DFT results

1. an As vacancy near the interface of Al2O3 on cation-terminated In0.5Ga0.5As(001), 4.9 Å into the In0.5Ga0.5As from interface 1, the upper cation-terminated (001) face of In0.5Ga0.5As against Al2O3, at a site bonded to 2 Ga + 2 In: HSE06 (remark: one site in one model; one charge is only metastable; includes a wider rearrangement of the stack; this method missed its lab check; includes rebonding) defect level above the In0.5Ga0.5As VBM for a change of charge from -2 to -1 with atoms frozen in the initial-state geometry 0.71 eV, Franck-Condon relaxation energy in charge state -1 after the vertical transition from -2 0.46 eV, ΔQ (-1/-2) 9.5 amu^½ Å
2. vacant In site close to the coherent, pseudomorphic In0.5Ga0.5As/InP(001) interface, interface 1, 8.1 Å into In0.5Ga0.5As, 4×As coordination: HSE06 (remark: one site in one model; one charge is only metastable; this method missed its lab check) defect level above the In0.5Ga0.5As VBM for a change of charge from -2 to -3 with atoms frozen in the initial-state geometry 0.87 eV, Franck-Condon relaxation energy in charge state -3 after the vertical transition from -2 0.28 eV, defect level above the In0.5Ga0.5As VBM for a change of charge from -3 to -2 with atoms frozen in the initial-state geometry 0.41 eV, Franck-Condon relaxation energy in charge state -2 after the vertical transition from -3 0.17 eV, ΔQ (-2/-3) 4.3 amu^½ Å